BF3 adsorbed on bare TiSi2(001), Strukturbericht type C54, molecular adsorption, coverage 0.64 nm⁻² by rev-vdW-DF2 (remark: the thin slab distorts; the surface is metastable, as it has a lower form) -> shortest bond length between an F atom of the adsorbate and an Ti atom of the surface 2.21 angstrom
atomic F adsorbed on fluorinated anatase TiO2(001), with 4.7 terminal F per nm², θ = 0.78 nm⁻² by r2SCAN+rVV10 (remark: distant slab atoms move, so it may depend on the cell's size; the real surface's reconstruction is left out) -> shortest bond length between an F atom of the adsorbate and an Ti atom of the surface 1.75 angstrom